Computed values

We ran r²SCAN+rVV10 with HSE06 band edges on a Pd3Sn (110) [Pm-3m]/CrN (100) [Fm-3m] stack (remark: this method failed a lab check: a barrier's change between two metals on one substrate) and found that its electron barrier is 0.45 eV and its hole barrier is 1.17 eV.

When a Cr2AlC (0001) [P6_3/mmc]/MgAl2O4 (111) [Fd-3m] stack is calculated with r²SCAN+rVV10 with HSE06 band edges (remark: this method failed a lab check: a barrier's change between two metals on one substrate), the electron barrier is 2.18 eV and the hole barrier is 5.09 eV.

When ScRe2 on Si(111) is calculated with r²SCAN with HSE06 band edges (remark: this method failed its lab check), the electron barrier is 0.30 eV and the hole barrier is 0.82 eV.

We ran r²SCAN with hybrid band edges on GaN with a Lu2Zr2O7 overlayer (remark: a learned potential made the glass; this method failed a lab check: barrier for electrons) and found that its electron barrier is 1.554 eV.

When the AlGaN2 (10-10)–TaB interface is calculated with r²SCAN with HSE06 band edges (remark: this method failed its lab check), the electron barrier is 1.67 eV and the hole barrier is 2.52 eV.

We ran r²SCAN+rVV10 with HSE06 band edges on the Zr (0001)/paratellurite-structured TeO2 (101) interface (remark: the interface didn't stay intact) and found that its electron barrier is 2.01 eV.

When the In (101)/rhombohedral perovskite-structured LaAlO3 (10−14) interface is calculated with r²SCAN+rVV10 with HSE06 band edges, the electron barrier is 1.22 eV.

When the ZnO (0001)–NbRh3 interface is calculated with r²SCAN with HSE06 band edges (remark: this method failed its lab check), the electron barrier is 0.25 eV and the hole barrier is 2.25 eV.

When a Ti9Se2 (010) [Pbam]/SrMg2Bi2 (0001) [P-3m1] stack is calculated with r²SCAN+rVV10 with HSE06 band edges (remark: this method failed a lab check: a barrier's change between two metals on one substrate), the electron barrier is 0.36 eV.

When ErAu2 on GaAs(001) is calculated with r²SCAN with HSE06 band edges (remark: this method failed its lab check; 4f levels left out), the electron barrier is 0.23 eV and the hole barrier is 1.00 eV.

When a Nb2Se (001) [C2/m]/C (110) [Fd-3m] stack is calculated with r²SCAN+rVV10 with HSE06 band edges (remark: this method failed a lab check: a barrier's change between two metals on one substrate), the electron barrier is 4.15 eV and the hole barrier is 1.16 eV.

We ran r²SCAN with HSE06 band edges on Rh2Ge on O-terminated diamond(110) (remark: this method failed its lab check) and found that its electron barrier is 3.19 eV and its hole barrier is 2.10 eV.

We ran r²SCAN with hybrid band edges on amorphous Ba0.6Hf0.4O1.4 on 4H-SiC (remark: a learned potential made the glass; this method failed a lab check: barrier for electrons) and found that its electron barrier is 0.041 eV.

We ran r²SCAN with HSE06 band edges on the diamond (111)–YRh interface (remark: this method failed its lab check) and found that its electron barrier is 4.69 eV and its hole barrier is 0.60 eV.

When a Hf3Ge2 (110) [P4/mbm]/MgAs4 (101) [P4_12_12] stack is calculated with r²SCAN+rVV10 with HSE06 band edges (remark: this method failed a lab check: a barrier's change between two metals on one substrate), the electron barrier is 0.58 eV and the hole barrier is 0.83 eV.

When the H-terminated diamond (111)–NiSb interface is calculated with r²SCAN with HSE06 band edges (remark: this method failed its lab check), the electron barrier is 4.78 eV and the hole barrier is 0.52 eV.

When the AlN (10-10)–OsB2 interface is calculated with r²SCAN with HSE06 band edges (remark: this method failed its lab check), the electron barrier is 2.00 eV and the hole barrier is 3.61 eV.

We ran r²SCAN+rVV10 with HSE06 band edges on a TiH2 (112) [I4/mmm]/GeSe (100) [Pnma] stack (remark: this method failed a lab check: a barrier's change between two metals on one substrate) and found that its electron barrier is 0.18 eV and its hole barrier is 1.16 eV.

When the Si (110)–ScPd3 interface is calculated with r²SCAN with HSE06 band edges (remark: this method failed its lab check), the electron barrier is 0.59 eV and the hole barrier is 0.53 eV.

We ran r²SCAN with hybrid band edges on 1L-MoS2 with a P0.8Mg0.2O2.2 overlayer (remark: a learned potential made the glass; this method failed its lab check) and found that its electron barrier is 2.869 eV and its hole barrier is 4.214 eV.

We ran r²SCAN+rVV10 with HSE06 band edges on the Sn (100)/fluorite-structured PbF2 (110) interface and found that its electron barrier is 2.22 eV.

We ran r²SCAN with HSE06 band edges on the AlN (10-10)–TiIr interface (remark: this method failed its lab check) and found that its electron barrier is 2.58 eV and its hole barrier is 3.03 eV.

When 4H-SiC with a Ti0.7Y0.3O1.85 overlayer is calculated with r²SCAN with hybrid band edges (remark: a learned potential made the glass; this method failed a lab check: barrier for electrons), the electron barrier is -0.396 eV.

When a TiSe (10-10) [P6_3/mmc]/YN (100) [Fm-3m] stack is calculated with r²SCAN+rVV10 with HSE06 band edges (remark: this method failed a lab check: a barrier's change between two metals on one substrate), the electron barrier is 0.47 eV and the hole barrier is 0.59 eV.